Simulation summary

1. MoNiB2 (space group P21/m): r2SCAN average interband dielectric loss factor ε″ over the 800–2500 nm band 31
2. Pd6Ag2BP (space group R-3): r2SCAN real part of the dielectric function at 633 nm 0.81, dielectric loss factor ε″ at 633 nm wavelength 21
3. C10H8N2O5 (space group Ima2): r2SCAN+rVV10 mean Bader atomic volume of carbon 8.7 Å3, mean Bader atomic volume of hydrogen 3.7 Å3, mean Bader atomic volume of oxygen 17.5 Å3, mean Bader atomic volume of nitrogen 14.8 Å3
4. Li3Tl3MgCl8 (space group R-3m): r2SCAN+rVV10 in-plane electron effective mass m*ab 0.41 m₀, electron effective mass along the c axis 0.52 m₀